According to DFT-r2SCAN, a neutral Au vacancy in Sr2PtAuN (space group P4/mmm) (30-atom cell) has a mean radial displacement of the defect's first coordination shell (positive outward) of 0.017 Å and a largest host-atom relaxation distance of 0.031 Å.

According to DFT-r2SCAN, a neutral barium vacancy (next to 4 Cu and 8 Sn) in Sn<sub>3</sub>CuBa<sub>2</sub> (space group Fmmm) (24-atom host supercell, chemical potentials taken from the elemental phases) has a defect formation enthalpy ΔH<sub>f</sub> of 3.52 eV.

According to DFT (LDA), SnCu<sub>2</sub>Pd<sub>2</sub> (space group C2/m) has a DOS within ~0.4 eV of E<sub>F</sub> of 0.378 states/eV per atom.

According to DFT-HSE06, RbCs<sub>2</sub>AsF<sub>6</sub> (space group Fm-3m) has a computed smallest valence-to-conduction band gap at the same k-point of 5.843 eV.